Calculated properties

formula; symmetry; method; result
YMgPd4Ga2; P4/mmm; DFT (r2SCAN); "field gradient Vzz (Y) 0.18 ×10²¹ V/m²; field gradient's asymmetry (Y) 0.00; field gradient Vzz (Mg) 0.40 ×10²¹ V/m²; field gradient's asymmetry (Mg) 0.00; quadrupole coupling size (Mg) 1.91 MHz; highest NQR line (Mg) 0.572 MHz"
PtMg3Ca; P2_1/m; DFT (r2SCAN); "mean Bader charge (Ca) 1.35 e; mean Bader charge (Mg) 0.70 e; mean Bader charge (Pt) -3.44 e"
C6H8K2O8; P21/c; hybrid DFT (HSE06); calculated band gap 6.65 eV
Rh5V3; Amm2; DFT (r2SCAN); "log moment slope with log volume 2.16; hydrostatic bulk modulus 253 GPa"
NpH2P2O6; C2/m; r2SCAN+rVV10; "electrons per atom (filled shells, P 3p) 1.4; band centre from the valence band top (filled shells, P 3p) -6.52 eV; electrons per atom (filled shells, O 2p) 4.9; band centre from the valence band top (filled shells, O 2p) -3.97 eV"
Nb2BaNa2O7; Imm2; DFT (r2SCAN); "field gradient Vzz (Na) 1.01 ×10²¹ V/m²; field gradient's asymmetry (Na) 0.97; quadrupole coupling size (Na) 2.54 MHz; highest NQR line (Na) 1.46 MHz; field gradient Vzz (Ba) 2.08 ×10²¹ V/m²; field gradient's asymmetry (Ba) 0.45"
SnBeAg2Te4; I-42m; r2SCAN+rVV10; "reflectance (450 nm) 32 %; reflectance (550 nm) 30 %; reflectance (633 nm) 28 %; reflectance (650 nm) 28 %"
Th2Li3NaSe6; C2/m; DFT (r2SCAN); "electron density of states mass 1.3 m_e; effective density of conduction states at 300 K 3.7e+19 per cm³; distance to the next conduction band 0.39 eV; hole mass 1.1 m_e; hole density of states mass 3.3 m_e; effective density of valence states at 300 K 1.5e+20 per cm³"
Zn2Pt2YSr; P-3m1; DFT (r2SCAN); "width of hyperbolic range 0.00 eV; mean interband ε2 from 800 to 2500 nm 20"
Zn5Ir7B3; Pmma; DFT (r2SCAN); states at the Fermi level 0.26 per eV per atom
Zr4GeP; P4/mcc; DFT (r2SCAN); "elastic constant (C11) 259 GPa; elastic constant (C12) 72.1 GPa; elastic constant (C13) 78.4 GPa; elastic constant (C33) 233 GPa; elastic constant (C44) 112 GPa; elastic constant (C66) 86.4 GPa"
Pd6YNaO8; Pm-3; DFT (r2SCAN); states at the Fermi level 0.14 per eV per atom
Chevrel phase Mo6TbSe8; -; DFT (r2SCAN); "unscreened plasma energy of free electrons 1.25 eV; least unscreened plasma energy over polarisations 0.83 eV; lowest plasmon 21.11 eV; sunlight absorbed by an opaque piece 60 %; daylight through a 10 nm film 28 %; width of hyperbolic range 0.00 eV"
BaRh3Zn2; P6/mmm; DFT (r2SCAN); "plasma frequency 3.33 eV; rms Fermi velocity 3.33 ×10⁵ m/s; resistivity times mean free path 17.0 ×10⁻¹⁶ Ω m²; lowest plasma frequency 3.32 eV; highest plasma frequency 3.34 eV; resistivity times mean free path along best axis 16.9 ×10⁻¹⁶ Ω m²"
Zn2MgSr; Pnma; DFT (r2SCAN); states at the Fermi level 0.59 per eV per atom
Hf2AsP; R3m; DFT (r2SCAN); "plasma frequency 1.40 eV; rms Fermi velocity 3.52 ×10⁵ m/s; resistivity times mean free path 94.1 ×10⁻¹⁶ Ω m²; lowest plasma frequency 0.99 eV; highest plasma frequency 1.56 eV; resistivity times mean free path along best axis 75.8 ×10⁻¹⁶ Ω m²"
Fe2PuGeC; Cmcm; DFT (r2SCAN); formation energy -0.24 eV per atom
Pb3K2Cl8; C2/m; r2SCAN with spin–orbit coupling; "valence spin splitting 0.00 meV; valence spin splitting coefficient α 0.00 eV Å; conduction spin splitting 0.00 meV; conduction spin splitting coefficient α 0.00 eV Å"
ZnPd3Sc2; P-3m1; DFT (r2SCAN); formation energy -0.83 eV per atom
PbNaCl3; Cmcm; r2SCAN+rVV10; "energy above hull 70 meV/atom; cohesive energy 3.30 eV/atom; density 4.20 g/cm³; formation energy with spin-orbit coupling -1.605 eV/atom"
Hg2BrF; Cm; r2SCAN+rVV10 shifted to the HSE06 gap; "refractive index at 589 nm (along b) 2.13; refractive index at 589 nm (at 13° from c) 2.16; refractive index at 589 nm (at 27° from a) 2.79"
Cr2V2Ti; Cmcm; DFT (r2SCAN); volume 13.8 Å³ per atom
CsK2AgO2; I4/mmm; r2SCAN+rVV10; volume 23.1 Å³ per atom
Al9Pd2Ba3; Immm; DFT (r2SCAN); "elastic constant (C11) 124 GPa; elastic constant (C12) 37.8 GPa; elastic constant (C13) 33.4 GPa; elastic constant (C22) 74.7 GPa; elastic constant (C23) 15.2 GPa; elastic constant (C33) 134 GPa"
Sc3Pt3Zn; Cmcm; DFT (r2SCAN); "electrons per atom (filled shells, Sc 3d) 1.8; band centre from the Fermi level (filled shells, Sc 3d) -2.53 eV; electrons per atom (filled shells, Pt 5d) 9.1; band centre from the Fermi level (filled shells, Pt 5d) -3.93 eV; electrons per atom (filled shells, Zn 3d) 10; band centre from the Fermi level (filled shells, Zn 3d) -7.55 eV"
Ga6Mg5Sc; Immm; DFT (r2SCAN); "permittivity at 633 nm (ε1) -21; permittivity at 633 nm (ε2) 22"
Be2NaKF6; C2/c; DFT (r2SCAN); bulk modulus 45 GPa
Rb2Hg3Se4; Ibam; r2SCAN+rVV10 shifted to the HSE06 gap; "refractive index at 589 nm (along a) 2.72; refractive index at 589 nm (along b) 2.56; refractive index at 589 nm (along c) 2.79"
HgAu4P10; R3m; DFT (r2SCAN); "mean Bader charge (Au) -0.13 e; mean Bader charge (Hg) 0.23 e; mean Bader charge (P) 0.03 e"
Sn2GaPd4; P1; DFT (r2SCAN); calculated band gap with spin-orbit coupling 0.00 eV
BiPd14Y; P4/mmm; DFT (r2SCAN); "interband ε2 (0.5 eV) 112; interband ε2 (0.75 eV) 70; interband ε2 (1 eV) 49; interband ε2 (1.25 eV) 36; interband ε2 (1.5 eV) 26; interband ε2 (2 eV) 18"
Mo3Te2S4; P3m1; hybrid DFT (HSE06); calculated band gap with spin-orbit coupling 0.00 eV